M06-SX predicts that scandium copper oxide (ScCuO3) (space group R-3c) has a theoretical bandgap energy of 0.00 eV.
HSE predicts that NbPt2Al5 (space group I4/mmm) has a theoretical bandgap energy of 0.00 eV.
GGA-PBEsol predicts that ZrW2TiC4 (space group C2/m) (+0.8% biaxial strain in the (001) plane) has a theoretical bandgap energy of 0.00 eV.
PBE0 gives rock-salt YN (space group Fm-3m) a theoretical bandgap energy of 1.75 eV. In experiments on it, the band gap is 1.5 eV.
TPSS gives SrCd2Au2Al2 (space group R-3m) a theoretical bandgap energy of 0.00 eV.
HISS gives Sr2AlNbO6 (space group Fm-3m) (+1.5% biaxial strain in the (111) plane) a theoretical bandgap energy of 5.28 eV.
BEEF-vdW gives intermetallic AgCu8In3 (space group R3m) a theoretical bandgap energy of 0.00 eV.
HSE predicts that Ga1 In1 P1 Sb1 (space group R3m) has a theoretical bandgap energy of 0.00 eV.
PBEsol+DMFT predicts that Fe1 Ge2 Mn4 N2 V1 (space group I422) has a theoretical bandgap energy of 0.00 eV.
TASK gives C12H4P2Se2 (space group P-1) (at 4 GPa) a theoretical bandgap energy of 0.63 eV.
LDA gives Hf2CS MAX phase (space group P6_3/mmc) a theoretical bandgap energy of 0.00 eV.
LDA predicts that Ge1 Mn2 Se4 (space group I-42m) (uniaxial strain ∥ [001]: -1.6%) has a theoretical bandgap energy of 0.57 eV.